Computed values

Calculations on an O atom (in OH; bonded to H, and to Ga and In of the surface) of reacted H2O (split into OH (on Ga and In) and H (on O)) on bare a-InGaZnO₄ (at a coverage of 0.86/nm²) with PBEsol ΔSCF on r2SCAN+rVV10 geometries (remark: its lab check passed, but had no case like this; one small patch, and a learned potential made the glass; other products may be lower) yield a core-level O 1s binding energy (from the vacuum level of the adsorbate-free surface, calibrated to one measured line) of 538.33 eV and a core-level O 1s binding-energy shift (relative to the substrate's own line) of 2.24 eV.
Calculations on an O atom (bonded to 3 In and 1 Zn; 2.64 Å from the defect) at interstitial H (charge -1; as H on metal; nearest metals In at 1.8 Å, In at 2.0 Å, Ga at 2.8 Å, In at 3.1 Å and Zn at 3.2 Å) in amorphous 2:2:1 indium-gallium-zinc oxide with HSE06 on r2SCAN geometries (remark: such values missed their lab check; a learned potential made the glass; usually not the lowest form at this charge) yield a quadrupole coupling C_Q of ¹⁷O of 2.57 MHz.
With ωB97M-V/SMD//B3LYP-D4 with no outer waters, we obtain for the aqueous conversion of [Pb(C6H5N3)(H2O)4]²⁺ (roughly square pyramidal, singlet, ligand bound by 1 ring N, protonated at ring N) to [Pb(C6H5N3)(H2O)5]²⁺ (octahedral, singlet, ligand bound by 1 ring N, protonated at ring N) (balanced by liquid water; ligand, in any protonation state: benzotriazole) (remark: not checked against measurements) a standard Gibbs energy change at 25 °C of 11.7 kJ/mol.
Calculations on the reaction BH3* + Cl* → BH2* + HCl* on Rh(111) precovered with 6.0 Cl per nm² (1.01 nm² cell) with optB88-vdW//rev-vdW-DF2 (remark: the same calculation in rev-vdW-DF2 missed its lab check on clean surfaces' barriers; the barrier may be too high, as the path starts above the reactants' lowest state; the layer rearranges into a higher form than its reference, and a lower one may exist; only an estimate, as no saddle converged) yield an activation barrier from the separately adsorbed reactants of 1.17 eV and a reverse activation barrier from the separately adsorbed products of 0.86 eV.
With RPBE//r2SCAN+rVV10, we obtain for the removal of one surface atom as TiCl(g) on rearranged form of bare C54-TiSi2(001), after adsorbing 5.1 Cl per nm² (1.57 nm^2 surface supercell) (remark: not checked against measurements; a rebuilt layer, which a real surface needn't reach; an upper bound) a removal energy (at the easiest site found, with any ligands taken from the surface) of 5.21 eV.
With rev-vdW-DF2//r2SCAN+rVV10, we obtain for NH3 adsorbed on fluorinated anatase TiO2(101), with 5.2 terminal F and 5.2 bridging F per nm² (coverage 0.86 per nm², intact) (remark: not checked against measurements) an adsorption energy (negative if bound) of -0.65 eV.
Calculations on SiGe (F-43m) with P on 6.25% of the Ge sites (1.5×10²¹ cm⁻³) (ordered alloy, periodic array of neutral dopants, at the undoped r2SCAN lattice, no spin-orbit coupling) with HSE06 on r2SCAN geometries (remark: this method missed its lab check; the sampled k-points may miss some valleys) yield an optical effective mass (undoped host with as many electrons in jellium) of 0.374 m_e and a unscreened plasma energy (undoped host with as many electrons in jellium) of 2.32 eV.
Calculations on an O vacancy holding one H in amorphous Ga2O3 with DFT-HSE06 (remark: a learned potential made the glass; not checked against measurements; the RPA puts such levels lower in energy) yield a standard deviation over sites of the transition level (+1/-1) of 0.30 eV and a standard deviation over sites of the transition level (+1/-1, after any downhill hop at each charge) of 0.25 eV.
With DFT-r2SCAN, we obtain for fluorine incorporated on the oxygen sublattice paired with a silicon monovacancy in alpha-quartz silica (q = +1) a Bader charge of O (one atom 2.3 Å from the defect's centre) of -0.04 e, a Bader charge of O (one atom 2.7 Å from the defect's centre, the lower in value of 2 sorts there) of -0.82 e, a Bader charge of O (one atom 2.7 Å from the defect's centre, the higher in value of 2 sorts there) of -0.76 e, a Bader charge of O (one atom 2.8 Å from the defect's centre) of -1.60 e, a Bader charge of Si (one atom 3.0 Å from the defect's centre) of 3.21 e and a Bader charge of O (one atom 3.0 Å from the defect's centre) of -1.60 e.
With DFT-r2SCAN, we obtain for an O atom (bonded to 3 In and 1 Ga; 2.90 Å from the defect) at interstitial H (charge -1; as H on metal; nearest metals In at 1.8 Å, Ga at 2.7 Å, In at 2.8 Å, Ga at 2.9 Å and Ga at 3.1 Å) in amorphous indium-gallium oxide (1:1 In:Ga) (remark: such values missed their lab check; a learned potential made the glass; usually not the lowest form at this charge) a quadrupole coupling C_Q of ¹⁷O of -2.42 MHz and a field-gradient asymmetry η of 0.13.
Calculations on one Au atom on a free-standing pristine MoTe₂ monolayer with the trigonal prismatic 1H structure with r2SCAN+rVV10 (remark: this method missed its lab check) yield a binding energy (at its deepest site, against the free atom, positive if bound) of 1.39 eV, an energy relative to the free atom (at the transition state for passing through) of 0.56 eV, an energy relative to bulk Au (at its deepest site) of 2.42 eV and an energy relative to bulk Au (at the transition state for passing through) of 4.37 eV.
With ωB97X-D3(BJ), we obtain for an intermediate in the oxidative addition reaction RhCl(PF₃) + SiH₂Cl₂ → Rh(SiH₂Cl)Cl₂(PF₃) in the gas phase (triplet, with both the old and the new bonds, off the path) an entropy at 298 K and 1 bar relative to the separated reactants of -154.9 J/(mol K), a Rh-H distance (additional bond between the two reactants) of 1.81 Å, a Rh-H Mayer bond order (additional bond between the two reactants) of 0.30, a total Hirshfeld charge on the first reactant's atoms of -0.09 e and a net spin population on the first reactant's atoms of 1.80.
Calculations on dissociative ionization of gas-phase TiCl₂(NH₃) by electron impact to give TiCl(NH₃)⁺ + Cl + 2e⁻ with ωB97M-V//ωB97X-D3(BJ) (remark: not checked against measurements) yield a thermochemical threshold energy at 0 K of 10.98 eV.
Calculations on an O atom (neighbours Ga at 1.87 Å (which has 3 O), Ga at 1.92 Å (4 O), In at 2.19 Å (5 O); 2.37 Å from the defect) at an O vacancy (charge +1; the missing O was bonded to 1 In and 3 Ga; nearest metals Ga at 1.9 Å, Ga at 2.2 Å, Ga at 2.3 Å, In at 2.5 Å and Ga at 3.4 Å) in amorphous indium-gallium oxide (1:5 In:Ga) with LAK on r2SCAN geometries (remark: not checked against measurements; a learned potential made the glass; this form is never the stable one in HSE06) yield an isotropic ¹⁷O hyperfine coupling of -80.0 MHz, a principal ¹⁷O hyperfine value (smallest in size) of -71.0 MHz, a principal ¹⁷O hyperfine value (middle in size) of -71.0 MHz and a principal ¹⁷O hyperfine value (largest in size) of -98.0 MHz.
With CCSD(T)//ωB97X-D3(BJ), we obtain for the gas-phase dissociation GaMe2(nPr) → GaMe(nPr) + CH3 (remark: not checked against measurements) a bond dissociation energy at 0 K of 3.27 eV.
Calculations on RP-phase Ba₂HfO₄ (I4/mmm film in (001) orientation, strained 0% along both in-plane directions) with DFT-PBEsol (remark: not checked against measurements) yield a strain energy relative to the stress-free cell of 0.0 meV per formula unit and a mean in-plane stress (positive if tensile) of 0.0 GPa.
Calculations on Al(N(CH3)2)(CH3)2 adsorbed on Mo(111) with detailed balance with unit sticking on rev-vdW-DF2 (remark: this method missed its lab check on binding energies) yield a log10 of the desorption rate constant in s⁻¹ (200 °C) of -18.0, a log10 of the desorption rate constant in s⁻¹ (300 °C) of -11.5 and a log10 of the desorption rate constant in s⁻¹ (400 °C) of -6.9.
Calculations on the reaction 5/8 WSi2(s) + WCl5(g) → 13/8 W(s) + 5/4 SiCl4(g) with rev-vdW-DF2 (remark: this method missed its lab check, putting depositions too far uphill) yield an electronic reaction energy of -2.40 eV, a reaction free energy with each gas at 1 bar (200 °C) of -2.44 eV, a reaction free energy with each gas at 1 bar (300 °C) of -2.44 eV and a reaction free energy with each gas at 1 bar (400 °C) of -2.45 eV.
Calculations on the reaction Hf(SCH3)* + 3 Cl* → Hf vacancy + HfCl3(SCH3)(g) at a top Hf atom (originally bonded to 4 O and 3 Cl) on chlorinated monoclinic HfO2(-111), with 9.2 Cl per nm² (1.31 nm² cell) with rev-vdW-DF2//r2SCAN+rVV10 (remark: not checked against measurements; includes the strain of a crowded layer; may include a rearrangement of the surface) yield a desorption energy of the etch product of 1.66 eV.
With r2SCAN+rVV10, we obtain for the reaction MoO2Cl2 → MoOCl2* + O* at a full inhibitor layer of butylphosphonic acid (bound by BuPO3H2 → PC4H10O3* + ½ H2; 5.4 per nm²) on clean W(110) (simulation cell cross-section 1.48 nm²) (remark: not checked against measurements; other bonds change too; the inhibitors move aside, over an unknown barrier) a reaction energy (from the separated reactants to the adsorbed products) of -1.42 eV.
Calculations on the gas-phase dissociation MoCp2(OH) → MoCp2 + OH with ωB97M-V//ωB97X-D3(BJ) (remark: not checked against measurements) yield a bond dissociation energy at 0 K of 3.13 eV.
Calculations on interstitial Rh in beta-Si3N4 in P63/m (net spin 1 μB at charge +2 and 2 μB at charge +1) with DD-r2SCAN (remark: a lower electronic state was found; such values missed their lab check) yield an emission width at 0 K (electron capture at charge +2) of 0.63 eV.
Calculations on Ru(CH₂CHCH₂)* + O* → Ru(CH₂CCH₂)* + OH* on Ru(0001) with rev-vdW-DF2 yield a C-H distance in the transition state (breaking bond) of 1.40 Å, a H-O distance in the transition state (forming bond) of 1.26 Å, a magnitude of the transition state's imaginary frequency (rigid slab) of 1479 cm-1, a net Bader charge on the adsorbate in the transition state of -0.92 e and a zero-point correction to the forward barrier of -0.22 eV.
With harmonic transition-state theory on optB88-vdW//rev-vdW-DF2, we obtain for the reaction CH2C(N)CH2O* → CH2C(CH2)N* + O* on Cu(111) (remark: the same calculation in rev-vdW-DF2 missed its lab check on barriers) a log10 of the forward rate constant in s⁻¹ (200 °C) of 1.8, a log10 of the forward rate constant in s⁻¹ (300 °C) of 3.8, a log10 of the forward rate constant in s⁻¹ (400 °C) of 5.2 and a log10 of the backward rate constant in s⁻¹ (300 °C, per site at unit coverages) of 7.8.
With LAK ΔSCF on r2SCAN geometries, we obtain for an O atom (of a hydroxyl; neighbours Zn at 2.01 Å (which has 4 O), Zn at 2.12 Å (4 O), In at 2.34 Å (5 O); H at 0.972 Å; 0.97 Å from the defect) at interstitial H (charge -1; as a hydroxyl; nearest metals Zn at 2.4 Å, Zn at 2.6 Å, In at 2.7 Å, In at 2.7 Å and Zn at 2.8 Å) in amorphous 2:1:3 indium-gallium-zinc oxide (remark: a learned potential made the glass; it may ionize in a larger cell; metals trap two of the electrons, and in HSE06 such forms are almost never as stable as charge +1; includes a lasting rearrangement of the glass; without the cell's charged background, about 0.2 eV higher per unit of positive charge) a core-level O 1s binding-energy shift (relative to its element's mean in the defect-free film) of 1.48 eV.
With rev-vdW-DF2, we obtain for CH₃CCHCCH on (010)-oriented ScSi with a mixed Sc/Si terminating layer (crystal axes chosen so that c < a < b) a net Bader charge on the adsorbate of -2.71 e, a work function change on adsorption (one adsorbate per 1.16 nm²) of 0.22 eV and a highest harmonic wavenumber of the adsorbate of 2970 cm-1.
With LAK + defect scattering theory, we obtain for a molybdenum antisite on the aluminum site in monoclinic Al₈Mo₃ in #12 (the 4i Al position whose shortest interatomic distance is 2.55 Å, to Mo, lattice parameter β = 101°) (remark: not checked against measurements; only the initial slope, as a whole at.% may add far less; may not be converged with the cell's size) a residual resistivity in the dilute limit (averaged over directions) of 6000 μΩ cm per at.%.
With transition-state theory on optB88-vdW//r2SCAN+rVV10 (no better than guessing on published processes), we obtain for the initial uptake of bis(ethylcyclopentadienyl)ruthenium after the inhibitor CF3COOH (100 Pa; a layer with a one-molecule gap in each cell wherever it stays) on bare Cu(111) versus methylated amorphous SiO₂ (a model of SiOCH), with 2.8 Si-CH₃ and 1.4 OH per nm² (precursor partial pressure 10 Pa) (remark: r2SCAN+rVV10 missed its lab check on sticking probabilities; first steps on ideal surfaces, not a film's selectivity; one patch of a glass that a learned potential made; the slab may have a lower form; this approach missed its lab check on selectivity; uptake on Cu(111) is rough; uptake on SiOCH may be too high) a log10 of the uptake rate on Cu(111) over that on SiOCH (250 °C) of 8.4 and a log10 of the uptake rate on Cu(111) over that on SiOCH (350 °C) of 6.3.
Calculations on cubic CrGa₄ in #229 (relaxed using the r2SCAN functional) with HSE06 + Boltzmann transport with a constant mean free path (remark: the same calculation in r2SCAN missed its lab check; its Fermi surface is small, so slight doping could change this greatly; the mean Hall coefficient's sign depends on the scattering that is assumed; may not be converged) yield an apparent carrier density from the size of the mean Hall coefficient at 295 K of 0.0602 ×10²² cm⁻³ and a Hall mobility at 295 K per nm of mean free path of 6.31 cm²/(V s).
Calculations on dichlorobis(cyclopentadienyl)hafnium adsorbed on amorphous WO3 with 4.1 OH per nm² (a model of tungsten's native oxide) (1.46 nm² cell) with r2SCAN+rVV10 (remark: not checked against measurements; one patch of a glass that a learned potential made) yield a molecular adsorption energy (negative if bound) of -1.01 eV.
Calculations on Ni-doped polar orthorhombic Hf₀.₅Zr₀.₅O₂ (Pca2₁) with Ni on 9.38% of cation sites and charge-compensating vacancies on 4.69% of O sites (zero external stress, random alloy modelled by one Zr₁₅Hf₁₄Ni₃O₆₁ SQS) with r2SCAN+rVV10 (remark: not checked against measurements) yield a Hill bulk modulus of 199 GPa and a Hill shear modulus of 87 GPa.
With r2SCAN+rVV10, we obtain for an unsupported (101̄0) nanosheet of 6 cation layers taken from the wurtzite polymorph of GaN (P6_3mc) (biaxially strained by -2%, no adsorbates) (remark: not checked against measurements) a mean cation Bader charge in cation layer 1 (counted from the surface, mean of both faces) of 1.57 e, a mean cation Bader charge in cation layer 2 (counted from the surface, mean of both faces) of 1.62 e and a mean cation Bader charge in cation layer 3 (counted from the surface, mean of both faces) of 1.63 e.